Within DFT-r2SCAN, Mg3Ti4V2N9 (I41/a, tetragonal) (NM calculation) is found to have a formation enthalpy of -1.5 eV atom⁻¹.